Simulation summary

formula & symmetry & case & functional & net magnetic moment [μB/atom] \\
\hline
NaNiVO4 & Cmcm & - & DFT-PBE & 0.3 \\
MnCdCl4 & - & sheet & DFT-PBE & 0.8 \\
Fe-Co-Pt compound Fe$_3$Co$_2$Pt & P$\bar{3}$m1 & - & DFT-r2SCAN & 2.3 \\
Ba$_2$RuPbO$_6$ (barium ruthenium lead oxide) & P4/mmm & +2.4% [100] uniaxial strain & DFT-PBEsol & 0.3 \\